First-principles data

We ran rev-vdW-DF2 on the band of the bend of SiH bonded to three Si (6 modes per cell) at the reacting site after the step Si-H* + SiCl4 → Si-SiCl3* + HCl on Si(100)-(2×1):H with one H bonded to each Si of every dimer (cell area 1.2 nm²) (remark: the product may have lower forms) and found that its ω_harm (intensity-weighted mean) is 593 cm-1.